Calculations on Nb2Mo5 (space group #12) with r²SCAN yield a formation enthalpy of -0.10 eV atom⁻¹.
Calculations on SrBa3Au4 (space group #156) (constrained to the SrCa3Au4 lattice) with LDA yield a N(E) within ~0.2 eV of EF of 0.679 states/eV per atom.